formula; system; method; mean length of the stretching bonds [Å]
(0001) surface of α-quartz SiO₂ bearing 9.7 geminal silanols per nm²; "band of the O-H stretch of hydrogen-bonded OH bonded to Si (the lower in wavenumber of 2 such; 4 modes per cell) at the reacting site before the step O-H* + HfCl4 → O-HfCl3* + HCl, slab model with a cell area of 1.4 nm²"; rev-vdW-DF2; 0.993